crystal	system	method	remark	result
clean Rh(111) surface	C atom (bonded to H and 2 C, and to Rh of the surface; C-C 1.44 to 1.46 Å, C-surface Rh 2.20 Å) of intact adsorbed Ru(EtCp)2, areal coverage of 1.01 per square nanometer	PBEsol ΔSCF on r2SCAN+rVV10 geometries	its lab check passed, but had no case like this; partly dissociated, with a bond stretched by over 18%	C 1s core-electron binding energy (CEBE) from EF on a scale anchored to one measured line 284.14 eV
free-standing (100) slab of polar orthorhombic (Pca21) ZrO2 with 6 cation layers	polarization along c, H2O adsorbed on both sides, 3 per side per 26 Å² surface cell	HSE06 on r2SCAN+rVV10 geometries	the same calculation in r2SCAN+rVV10 missed its lab check	γ_surf (mean of both faces, relative to the crystal and free H2O at 0 K) -0.30 J m-2; adsorption energy per H2O relative to the bare film (negative if favorable) -0.899 eV